Calculated properties

Ni on B's site in BN [F-43m] (charge -1, spin 1, about Cs symmetry, nucleus: Ni with 4 N at 1.81 to 1.82 Å, part of the defect and with the most spin) was studied in PBEsol on HSE06 geometries (remark: transition-metal guests' couplings missed their lab check; the orbital term is left out, and may be large), where its axial nickel-61 hyperfine coupling constant b (convention A∥ = a + 2b) equals 20.8 MHz.
boron on Si sites in the tetragonal MoSi<sub>2</sub>(110) / N-terminated TiN(111) coincidence interface (substituting on the most compressed Si site, one solute atom per 0.71 nm², matched at 4:9 surface cells, rotated by 0.1°, TiN strained by 0.9% and 0.6%) was studied in r²SCAN (remark: not checked against measurements; an idealized interface, with no sites tried inside the TiN), where its segregation energy from substitutional solution in the MoSi<sub>2</sub> bulk (negative when the solute is bound) equals -0.71 eV.
A Cr–B defect pair (Cr<sub>i</sub>–B<sub>Si</sub>) in diamond cubic Si [#227] (charge +1, Cs but nearly C3v symmetry, local vibrational mode: the highest of 2) was studied in r²SCAN (remark: a nearby empty level may soften the modes too much), where its ν<sub>harm</sub> equals 652 cm⁻¹, its harmonic wavenumber for a supercell of 64 lattice sites with single-k-point sampling equals 648 cm⁻¹, its harmonic vibrational frequency with the defect's ¹¹B replaced by ¹⁰B equals 680 cm⁻¹ and its wavenumber ν̃ in the harmonic approximation (Si-30 replacing one Si-28 atom 2.08 Å away from the defect's B) equals 650 cm⁻¹.
Within PW6B95-D3(BJ)//ωB97X-D3(BJ), the gas-phase conversion of Ta(CH<sub>3</sub>)<sub>3</sub>Cl<sub>2</sub> to Ta(SiH<sub>3</sub>)(CH<sub>3</sub>)<sub>2</sub>Cl<sub>2</sub> via silylation by Si<sub>2</sub>H<sub>6</sub> with release of SiH<sub>3</sub>CH<sub>3</sub> (remark: not checked against measurements) is found to have a molar reaction enthalpy Δ<sub>r</sub>H at T = 298 K of -4.8 kJ mol⁻¹.
Within optB88-vdW//rev-vdW-DF2, the reaction CH3CH2I* → C2H5* + I* on Ru(0001) precovered with 3.1 Me-amd per nm² (1.59 nm² cell, Me-amd: N,N'-dimethylacetamidinate) (remark: the same calculation in rev-vdW-DF2 missed its lab check on clean surfaces' barriers; the clean surface's cell may differ in width) is found to have a transition-state energy relative to that on the clean surface, both referenced to the gas phase of 0.98 eV.
Within rev-vdW-DF2, an ordered monolayer of the carboxylic acid C7H5F9O2 (R-COOH → RCOO* + ½ H2, R = 1H,1H,2H,2H-perfluorohexyl) on bare Mo(110) (2.38 molecules per nm², 1 per cell) (remark: a carboxylate has bent over, and binds through its carbon too) is found to have a number of gauche defects in the tails of 0 per cell, a number of adsorbate–surface bonds averaged over the molecules of 6 per molecule, an average O–Mo bond length (molecule–surface) of 2.17 Å and an average C–Mo bond length (molecule–surface) of 2.49 Å.
Within PBEsol on HSE06 geometries, Be on Al's site next to interstitial H in wurtzite AlN [P63mc] (charge -1, spin 1/2, about Cs symmetry, nucleus: N with 1 Be at 1.86 Å, 3 Al at 1.87 to 1.91 Å and 1 H at 2.01 Å, 2.01 Å from the atom with the most spin, mean of 2 alike) (remark: this charge is never the stable one) is found to have an a<sub>iso</sub>(¹⁴N) of 16.8 MHz, a ¹⁴N anisotropic hyperfine constant b (A∥ = a + 2b) of 4.41 MHz, a ¹⁴N nuclear quadrupole coupling constant of 0.35 MHz and a site spin magnetisation (Voronoi-cell integration) of 0.086 electrons.
a substitutional nitrogen impurity (N_O) in amorphous In-Ga-Zn-O of composition In:Ga:Zn = 1:4:1 (in place of an O atom that had three Ga neighbors at 1.85, 1.91 and 2.01 Å, Fermi level at the bottom of the conduction band, with 1/2 N<sub>2</sub> and 1/2 O<sub>2</sub> as references) was studied in HSE06 (relaxed in HSE06) (remark: a learned potential made the glass; not checked against measurements, and a related check on crystals missed; one site in one model; includes a lasting rearrangement of the glass), where its formation energy in charge state -1 equals 3.16 eV.
Within r²SCAN, an O atom (bonded to 1 In, 2 Ga and 1 Zn; 3.33 Å from the defect) at an O vacancy with one H 3.5 Å away (charge -1; as H on metal; the missing O was bonded to 3 In and 1 Ga; the metals nearest to the vacant site are In at 1.6 Å, In at 1.8 Å, In at 2.2 Å, Zn at 3.5 Å and Ga at 3.6 Å) in amorphous InGaZnO4 (remark: such values missed their lab check; a learned potential made the glass; metals trap two of the electrons, and in HSE06 such forms are almost never as stable as charge +1) is found to have a nuclear quadrupole coupling constant C_Q of ¹⁷O of 3.48 MHz and a η (EFG) of 0.54.
Within HSE06 on r2SCAN geometries, an H atom (neighbours Ga at 1.74 Å (which has 4 O), In at 1.91 Å (5 O); nearest O at 2.36 and 2.38 Å) at interstitial H (charge -1; as H on metal; nearest metals Ga at 1.7 Å, In at 1.9 Å, Ga at 2.9 Å, Ga at 3.0 Å and In at 3.5 Å) in amorphous In-Ga oxide (In:Ga = 1:1) (remark: such values missed their lab check, which had only other elements; a learned potential made the glass; usually not the lowest form at this charge) is found to have a C_Q(²H) of 0.044 MHz and a η (EFG) of 0.69.
The phosphorus recoil atom in InP [#216] (4-fold coordinated by In, 144 atoms in the cell, 0 K, knock-on direction ≈3° from [-1-1-1] and 3° from an outward bond vector, In atom 2.5 Å ahead and 0.1 Å off that line) was studied in r2SCAN molecular dynamics, where its maximum excursion d<sub>max</sub> of the primary knock-on atom (PKA) following a recoil of 6.91 eV equals 2.01 Å, its maximum excursion d<sub>max</sub> of the primary knock-on atom (PKA) following a recoil of 8.29 eV equals 2.17 Å, its maximum excursion d<sub>max</sub> of the primary knock-on atom (PKA) following a recoil of 9.95 eV equals 2.34 Å, its maximum excursion d<sub>max</sub> of the primary knock-on atom (PKA) following a recoil of 11.9 eV equals 2.52 Å, its maximum excursion d<sub>max</sub> of the primary knock-on atom (PKA) following a recoil of 14.3 eV equals 2.78 Å and its maximum excursion d<sub>max</sub> of the primary knock-on atom (PKA) following a recoil of 15.7 eV equals 2.93 Å.
Within ωB97M-V/SMD//B3LYP-D4, the transition state in the aqueous oxidation of the Si-Ge bond of SiH2(GeH3)-GeH3 (a cluster model of SiGe) by H2O2 (no further explicit waters, etchant at 1 mol/L, one-step oxidation; at this point: Si-O forms, Ge-O forms, Si-Ge breaks and O-O breaks) is found to have a bond order (Wiberg) of the Si–Ge linkage to the departing fragment of 0.93, an intrinsic atomic orbital partial charge on the central silicon atom of 0.41 e, a leaving-germanium IAO charge of 0.21 e and a WBI of the forming Si–O bond of 0.23.
Within r2SCAN with HSE06 band edges, K on Zr's site in ZrO2 [Pca21] (in the growth that favours it most, with chemical potentials relative to the elements of -2.23 eV for K and -8.99 eV for Zr) (remark: not checked against measurements) is found to have a formation energy in the +1 charge state with the Fermi level at the valence band maximum of 4.83 eV.
Within harmonic transition-state theory on optB88-vdW//rev-vdW-DF2, the reaction Al(CH3CH(CH2)CH3)Cl* → AlCl* + CH3CH(CH2)CH3* on Al/Cu-terminated η2-CuAl(001) (axes b < c < a) (remark: the same calculation in rev-vdW-DF2 missed its lab check on barriers; the saddle has no imaginary mode on a rigid slab) is found to have a log10 k<sub>fwd</sub> (s⁻¹) at 200 °C of 6.7, a log10 k<sub>fwd</sub> (s⁻¹) at 300 °C of 7.7, a log10 k<sub>fwd</sub> (s⁻¹) at 400 °C of 8.5 and a lg(k<sub>rev</sub>/s⁻¹) at 300 °C, site-normalised, unit coverages of 7.4.
Within DD-RSH-CAM, the Cu interstitial (Cu<sub>i</sub>) in MgZnO<sub>2</sub> [#26] (ordered alloy) is found to have a d<sub>NN</sub>(Cu–O) at q = +3 of 1.96 Å, a d<sub>NN</sub>(Cu–O) at q = +2 of 1.99 Å and a d<sub>NN</sub>(Cu–O) at q = +1 of 1.81 Å.
Within r2SCAN+rVV10, an isolated N atom on a single MoSe<sub>2</sub> layer (remark: not checked against measurements; the adatom is metastable, as it's lower once it enters or rearranges the surface) is found to have a ΔE<sub>ads</sub> from the free atom (negative = exothermic) of -1.878 eV.
Within binary-encounter-Bethe (BEB) theory on Hartree-Fock orbitals with an ωB97M-V threshold, gaseous SnH2(OH)2 (name: dihydridodihydroxotin) (remark: this method missed its lab check) is found to have a maximum total electron ionization cross section σ<sub>max</sub> of 7.66 Å².
Within optB86b-vdW, a 5-layer stack of H-MoTe2 in AbA BcB CaC AbA CaC stacking (sites lettered from the bottom, anions in capitals) (remark: not checked against measurements) is found to have an E<sub>v</sub> vs. top-surface vacuum level of -4.939 eV and a CBM vs. vacuum (top surface) of -4.141 eV.
the step in which surface-bound cyclopentadienyl reacts with one O adatom to leave the CCHCHCHCH ring and OH bound to Rh(100) was studied in harmonic transition-state theory on RPBE//rev-vdW-DF2, where its base-10 logarithm of the per-site forward rate constant in s⁻¹ at 200 °C and unit coverages equals -0.3, its base-10 logarithm of the per-site forward rate constant in s⁻¹ at 300 °C and unit coverages equals 1.8, its base-10 logarithm of the per-site forward rate constant in s⁻¹ at 400 °C and unit coverages equals 3.4 and its lg(k<sub>rev</sub>/s⁻¹) at 300 °C, site-normalised, unit coverages equals 8.1.
Within ωB97M-V/SMD//B3LYP-D4 with no outer waters, the aqueous species MoO<sub>3</sub>(C<sub>7</sub>H<sub>4</sub>O<sub>3</sub>)(H<sub>2</sub>O)²⁻ (distorted octahedral, singlet, ligand bound by 1 carboxyl O and 1 phenolic O; ligand, in any protonation state: salicylate) is found to have a Wiberg bond order between Mo and the ligand's phenolic O of 0.41, a Wiberg bond index between Mo and the carboxyl O of the ligand of 0.29, a lowest Mo–oxo Wiberg bond index of 1.45, a WBI_max(Mo=O) of 1.51 and a Mo–O(H2O) WBI of 0.12.
Within HSE, the Ta interstitial (Ta<sub>i</sub>) in zinc-blende GaAs (ground-state structure at each charge state q) is found to have a defect level E(+1/0) − E<sub>v</sub>, hydrostatic strain with ΔV/V₀ = -1.5% of 1.280 eV, a thermodynamic transition level +1/0 above the valence band edge for -2% biaxial strain on (001), in the most stable defect orientation of 1.209 eV and a defect level E(+1/0) − E<sub>v</sub> in the most stable orientation, uniaxially stressed along [110] to -1% strain of 1.222 eV.
Within r2SCAN+rVV10, an MFM capacitor at 0 V (ferroelectric: Pca21 HfO<sub>2</sub> (111), both electrodes: Au (111)) (6 cation planes thick, fcc Au strained to fit the film, abrupt single-domain model, P relative to cubic fluorite, planes numbered from the interface P points away from) (remark: not checked against measurements; the electrode is strained by up to 7.7%; an electrode reconstructed) is found to have a plane-resolved DOS at E = E<sub>F</sub> in cation plane no. 1 of 0.015 per eV per cation, a plane-resolved DOS at E = E<sub>F</sub> in cation plane no. 2 of 0.00089 per eV per cation, a plane-resolved DOS at E = E<sub>F</sub> in cation plane no. 3 of 5.5e-05 per eV per cation, a plane-resolved DOS at E = E<sub>F</sub> in cation plane no. 4 of 8.8e-05 per eV per cation, a plane-resolved DOS at E = E<sub>F</sub> in cation plane no. 5 of 0.0016 per eV per cation and a plane-resolved DOS at E = E<sub>F</sub> in cation plane no. 6 of 0.035 per eV per cation.
Within ωB97M-V//ωB97X-D3(BJ), the gas-phase dissociative ionization e⁻ + Ru(NH2)(hfac)(CO)2 → Ru(hfac)(CO)2 + NH2⁺ + 2 e⁻ (hfac: hexafluoroacetylacetonato) (remark: not checked against measurements) is found to have a thermodynamic threshold (T = 0 K) of 13.23 eV.
the gas-phase dissociative ionization e⁻ + Ti(MeCp)H3 → TiH3⁺ (rearranged) + MeCp + 2 e⁻ was studied in r2SCAN-D4//ωB97X-D3(BJ) (remark: not checked against measurements), where its thermodynamic threshold (T = 0 K) equals 11.15 eV.
N replacing O (NO) in rhombohedral LaAlO<sub>3</sub> (charge +3, C1 symmetry, local vibrational mode: the highest of 3 found about its light atoms) was studied in HSE06 at r2SCAN's lattice (remark: its lab check passed, but had no case like this), where its ν<sub>harm</sub> equals 967 cm⁻¹.
A vacancy–Si defect pair (VC–SiC) in 4H-SiC (4H polytype, charge -1, C1 symmetry, local vibrational mode: the 2nd highest of 2, in a phonon gap) was studied in r²SCAN, where its KE(defect Si)/KE(mode) equals 0.43, its fractional contribution to the mode kinetic energy from one Si neighbor 2.17 Å from the defect's Si equals 0.24, its fractional contribution to the mode kinetic energy from one Si neighbor 2.20 Å from the defect's Si equals 0.19, its fractional contribution to the mode kinetic energy from one Si neighbor 2.16 Å from the defect's Si equals 0.02 and its angle of the mode eigenvector to the crystallographic c axis at the defect's silicon atom equals 81 degrees.
Within harmonic transition-state theory on r2SCAN+rVV10//rev-vdW-DF2, COH* scission to CO* + H* on Si-terminated ZrSi<sub>2</sub> (021) (axis convention c < a < b) (remark: the same calculation in rev-vdW-DF2 missed its lab check on barriers) is found to have a log10 k<sub>fwd</sub> (s⁻¹) at 200 °C of 7.2, a log10 k<sub>fwd</sub> (s⁻¹) at 300 °C of 8.1, a log10 k<sub>fwd</sub> (s⁻¹) at 400 °C of 8.7 and a lg(k<sub>rev</sub>/s⁻¹) at 300 °C, site-normalised, unit coverages of -0.2.
Within r2SCAN with HSE06 band edges, Co replacing Y (CoY) in rhombohedral YOF [#166] (remark: less sure for a partly filled d or f shell; the carriers may be the host's own; a charge may not be stable; the host's gap may be too narrow; this method missed its lab check) is found to have a (2-/3-) defect level above the top of the valence band of 6.18 eV and a (2-/3-) defect level below the bottom of the conduction band of 0.46 eV.
Within RPBE on r2SCAN geometries, Cu on Ni's site in Ni2Al3 [P-3m1] (remark: not checked against measurements) is found to have a dissolution energy of Cu with elemental bulk Cu and Ni as reference states of 0.81 eV.
An O atom (in C5H5MgO3; bonded to C and O; one of 2 alike) of the adsorbed product of the step O-Mg(C5H5)* + O3 → O-Mg(C5H5O3)* (earlier: MgCp2 binds at O-H and loses Cp as CpH) on (111) facet of MgO, hydroxylated to 13.1 bridging OH per nm² (areal coverage of 1.09 per square nanometer) was studied in r2SCAN ΔSCF on r2SCAN+rVV10 geometries (remark: its lab check passed, but had no case like this; the product may have lower forms; less sure, as electrons probably drifted into a level that the hole pulls down), where its BE(O 1s) relative to E<sub>vac</sub> of the surface prior to adsorption (single-line experimental calibration) equals 536.15 eV, its ΔE<sub>B</sub>(O 1s) relative to the substrate line equals 3.92 eV and its screening component of the substrate-referenced oxygen 1s binding-energy shift equals 0.15 eV.
Pd replacing Ga (PdGa) in β-Ga<sub>2</sub>O<sub>3</sub> (Ga site surrounded by 6 O atoms averaging 2.00 Å away, m<sub>tot</sub>(q = +1) = 0 μB, m<sub>tot</sub>(q = 0) = 1 μB) was studied in HISS (remark: the host also self-traps holes; such values missed their lab check), where its vertical emission energy for radiative capture of a hole by the defect in charge state 0 equals 1.43 eV and its E<sub>opt</sub> (vertical), hole photoionization to the valence band from charge +1 equals 4.15 eV.
V_Si on the Si-terminated (001) surface of MnP-type PdSi (non-reconstructed surface, lowest-γ termination) was studied in r2SCAN + transition-state theory with r2SCAN vibrations (remark: this method missed its lab check on pure metals' adatoms; its lowest form is 2 × Si vacancy plus Si adatom; a lower path may exist; a lower form of the defect may exist; may depend on the cell's size; may not be converged with the cell's size; this ideal face wouldn't be stable in equilibrium), where its log₁₀(D<sub>⊥</sub> / cm² s⁻¹) of the defect at 300 °C, perpendicular to [010] equals -11.3.